DFT results

Within r²SCAN, SrMnAuP in P4/nmm, tetragonal is found to have a states at Fermi level with spin-orbit coupling of 0.38 per eV per atom.

Pd2Zn2In in P4/mbm, tetragonal was studied in r²SCAN, where its mean Bader basin volume (Pd) equals 18.0 Å³, its mean Bader basin volume (Zn) equals 12.0 Å³ and its mean Bader basin volume (In) equals 18.2 Å³.

The 121Sb Mössbauer spectrum of Zr6CrSb2 in P-62m was studied in r²SCAN, where its isomer shift against InSb (Sb) equals 2.12 mm/s, its quadrupole coupling (Sb) equals -0.90 mm/s, its field gradient Vzz (Sb) equals 2.06 ×10²¹ V/m² and its field gradient's asymmetry (Sb) equals 0.08.

Within HSE, tin ditelluride (SnTe2) in P21/m, monoclinic is found to have a theoretical band gap with spin-orbit coupling of 0.00 eV.